First-principles data

α-Al2O3 in R-3c, interstitial Ni, in its lowest form at each charge
functional: DD-r²SCAN
remark: the supercell may bias an open shell's anisotropy; not checked against measurements
∂E^f/∂ε_biax, (001) plane, tensile ε > 0, q = +1, EF = VBM: -95 meV/%
strain derivative of the defect formation energy for uniaxial stress along [100] (tensile strain positive), charge state +1, EF at the VBM, minimum over defect orientations: -58 meV/%
max. dE_f/dε over orientations (uniaxial stress ∥ [100], tensile ε > 0, q = +1, EF = E_VBM): -19 meV/%